First-principles data

Task: estimate the HSE06-D3(BJ)//r²SCAN+rVV10 result for the ligand transfer F* + Ga(NMe2)3 → NMe2* + GaF(NMe2)2, which hands NMe2 to a top Al atom (originally bonded to 2 O and 2 F) on F-terminated α-Al2O3(0001) (10.2 F/nm²) (1.37 nm^2 surface supercell) (remark: r2SCAN+rVV10 missed its lab check on barriers; a higher saddle may lie on the way; a lower path may exist; the saddle may be that of another motion; the starting site has a lower form).
Answer: activation barrier (from the adsorbed state) 1.59 eV, transition-state energy (relative to the separated reactants) -0.71 eV, reverse barrier (from the adsorbed products) 1.14 eV and overall barrier (largest rise from any state to a later one, desorption included) 2.29 eV

Task: estimate the B3LYP-D4/C-PCM result for the first transition state in the aqueous cleavage of the Si-Si bond of Si(OH)2-Si on an edge of a ten-atom cage cut from silicon and capped with H, as on a (100) face (a cluster model of silicon) by water (helped by NH3) (3 further explicit waters, etchant at 1 mol/L, associative path; at this point: Si-O forms and H transfer).
Answer: Si-Si distance (bond to the leaving group) 2.380 Å, magnitude of the imaginary frequency 707 cm-1, Si-O distance (forming bond) 1.904 Å and angle between the forming bond and the bond to the leaving group 89 degrees